Simulation summary

* Ga<sub>3</sub>Ge<sub>2</sub>O<sub>14</sub>Sr<sub>3</sub>Ta (space group P321, trigonal): G0W0 with spin-orbit coupling calculated band-gap energy 6.1 eV
* Be<sub>3</sub>Li<sub>4</sub>Sb<sub>4</sub>Zn (space group I-42m, tetragonal): r2SCAN meta-GGA calculated density 4.72 g/cc, signed distance to the hull of all other phases (positive above) 6 meV atom⁻¹, cohesive energy (E<sub>coh</sub>) 2.81 eV atom⁻¹